Crystal  Case  Method  Average bond distance ⟨r⟩ to the surrounding host atoms for Ca in the second atomic plane [angstrom]  d_mean of the Ca–host bonds, Ca in the 3rd atomic layer [angstrom]  Mean length of the Ca atom's bonds to the host (in the fourth atomic layer) [Å]  Average Ca–host bond length for Ca in the sixth atomic layer [angstrom]
adsorbate-free GaN(10-10)  neutral Ca atom on Ga's site, 1.32 nm² cell  r2SCAN+rVV10  2.25  2.40  2.23  2.39